Simulation summary

We ran DFT-r2SCAN on PrRh2Si2 (I4/mmm) and found that its bulk modulus B_0 is 145 GPa. We ran DFT-r2SCAN on Ca2CuZn (P4/mmm) and found that its Cu 3d electron count per atom (filled states) is 9.9, its centroid of the occupied Cu 3d PDOS (E_F = 0) is -2.67 eV, its Zn 3d electron count per atom (filled states) is 10 and its centroid of the occupied Zn 3d PDOS (E_F = 0) is -7.26 eV. When orthorhombic BaSr₂PbO₅ (Immm, no. 71) is calculated with DFT-r2SCAN, the Sr quadrupolar coupling magnitude is 52.1 MHz, the highest Sr NQR frequency is 8.33 MHz, the electric field gradient V_zz at Pb is -5.41 ×10²¹ V/m² and the Pb-site field-gradient asymmetry parameter is 0.58. We ran r2SCAN+rVV10 shifted to the HSE06 gap on triclinic C₂₂H₂₄N₄NiO₈ (P1̄, no. 2) and found that its n (λ = 589 nm, E at 9° to a) is 1.60, its refractive index n for 589 nm light polarised at 25° to the c axis is 1.87 and its real part of the refractive index at 589 nm with the electric field 25° off the b axis is 1.99. We ran DFT-r2SCAN on Sr2VO4Cl (Pbcm) and found that its bulk modulus B_0 is 55 GPa. When rhombohedral Ta₃WSeS₇ (R3m, no. 160) is calculated with r2SCAN+rVV10, the total magnetic moment per atom is 0.16 μB per atom. When tetragonal CmSF (P4/nmm, no. 129) is calculated with DFT-r2SCAN, the number of electrons in occupied 6d states per curium atom is 1.5, the occupied Cm 6d band center relative to the VBM is -4.13 eV, the number of electrons in occupied 5f states per curium atom is 7.1, the occupied Cm 5f band center relative to the VBM is -2.24 eV, the S 3p electron count per atom (filled states) is 4.6 and the S 3p-band center vs. VBM (occupied states) is -1.79 eV. We ran r2SCAN+rVV10 on rhombohedral UHSeS (R3m, no. 160) and found that its electric field gradient V_zz at H is -0.62 ×10²¹ V/m², its H-site field-gradient asymmetry parameter is 0.00, its H quadrupolar coupling magnitude is 0.043 MHz, its highest H NQR frequency is 0.032 MHz, its electric field gradient V_zz at Se is 2.01 ×10²¹ V/m² and its Se-site field-gradient asymmetry parameter is 0.00. When orthorhombic Mg₂Ga₆Ge (Immm, no. 71) is calculated with DFT-r2SCAN, the worst-axis ρ_0λ is 9.64 ×10⁻¹⁶ Ω m². We ran DFT-r2SCAN on orthorhombic Ti₂NbV₂B₆ (Cmmm, no. 65) and found that its ħω_p (intraband, unscreened) is 3.22 eV, its lowest principal unscreened plasma frequency is 2.70 eV, its lowest plasmon energy is 22.61 eV, its solar absorptivity of the opaque material is 44 %, its T_lum (film thickness 10 nm) is 23 % and its width of the hyperbolic region is 0.00 eV. We ran DFT-r2SCAN on Co4RhGa5 (P4/mmm) and found that its formation energy from the elements is -0.29 eV per atom. When monoclinic KPd(SO₄)₂ (C2/m, no. 12) is calculated with DFT-r2SCAN, the average K Bader charge is 0.91 e, the average Pd Bader charge is 1.48 e, the average S Bader charge is 4.05 e and the average O Bader charge is -1.31 e. When monoclinic Hg₃PuS₂Cl₆ (C2/m, no. 12) is calculated with r2SCAN+rVV10 shifted to the HSE06 gap, the index of refraction at 589 nm almost perpendicular to the ab-plane is 2.10, the refractive index at 589 nm for light polarized along b is 2.30 and the n (λ = 589 nm, E at 6° to a) is 2.42. When olivine-type CaYbInS₄ is calculated with DFT-HSE06, the theoretical minimum direct energy gap is 2.20 eV. When BiCuTeO6 (P42nm) is calculated with r2SCAN+U, the Bi 6s projected DOS at the Fermi level (states/eV per Bi atom) is 0.33, the Bi 6p projected DOS at the Fermi level (states/eV per Bi atom) is 0.012, the Cu 3d projected DOS at the Fermi level (states/eV per Cu atom) is 0.095, the Te 5s projected DOS at the Fermi level (states/eV per Te atom) is 0.020, the Te 5p projected DOS at the Fermi level (states/eV per Te atom) is 0.017 and the O 2p projected DOS at the Fermi level (states/eV per O atom) is 0.14. When Ba2Mn(PO4)2 (P21/c) is calculated with r2SCAN+U, the elastic tensor component C46 is 5.4 GPa. We ran r2SCAN+rVV10 on monoclinic Rb₃Y₂UTe₆ (C2/m, no. 12) and found that its b-axis hole effective mass is 6.2 m₀ and its hole effective mass along a is 6.2 m₀. We ran DFT-r2SCAN on rhombohedral Y₃Rh₇Cu₂ (R3̄m, no. 166) and found that its Y 4d electron count per atom (filled states) is 2.0, its centroid of the occupied Y 4d PDOS (E_F = 0) is -2.57 eV, its Rh 4d electron count per atom (filled states) is 8.3, its centroid of the occupied Rh 4d PDOS (E_F = 0) is -2.56 eV, its Cu 3d electron count per atom (filled states) is 9.7 and its centroid of the occupied Cu 3d PDOS (E_F = 0) is -2.95 eV. When monoclinic K₂Sn₃Cl₈ (C2/m, no. 12) is calculated with DFT-HSE06, the theoretical bandgap energy is 3.75 eV. We ran DFT-r2SCAN on tetragonal La₂Pt₄GaAl₃ (P4̄m2, no. 115) and found that its minimum Pt–Al interatomic distance is 2.49 Å, its minimum Pt–Ga interatomic distance is 2.57 Å and its minimum La–Pt interatomic distance is 3.31 Å. We ran r2SCAN+U on cubic YZn₃Mn₄O₁₂ (Im3̄, no. 204) and found that its average Y Bader charge is 2.26 e, its average Zn Bader charge is 1.38 e, its average Mn Bader charge is 1.97 e and its average O Bader charge is -1.19 e. We ran r2SCAN+U on monoclinic CaGa₂MoO₆ (C2/c, no. 15) and found that its mean Mo spin magnetic moment including the spin polarization it induces is 2 Bohr magnetons. We ran r2SCAN+rVV10 shifted to the HSE06 gap on monoclinic Rb₂Sr₂NpS₆ (C2/m, no. 12) and found that its refractive index n for 589 nm light polarised at 31° to the c axis is 2.53, its real part of the refractive index at 589 nm with the electric field 46° off the b axis is 2.80 and its n (λ = 589 nm, E at 40° to a) is 3.14. When tetragonal SrPdIn₂Ge (I4mm, no. 107) is calculated with DFT-r2SCAN, the atomic volume is 23.6 Å^3/atom.